## N2OZr2 in I4/mmm, #139
DFT-PBEsol results
static εr: 15.0

## ordered Sn0.5Ge0.5Si2N4 in I-4, #82
BEEF-vdW results
remark: without LO-TO splitting
top zone-centre optical mode: 934 cm⁻¹

## Cu2CrSe4 in Aem2
DFT (LDA) results
remark: doubtful: it includes the strain energy of another functional's geometry
energy per atom referenced to the I-42m atomic arrangement: 126.9 meV atom⁻¹

## BaO8P2Sc in P-3m1, #164
DFT-PBEsol results
V/N: 14.8 Å^3/atom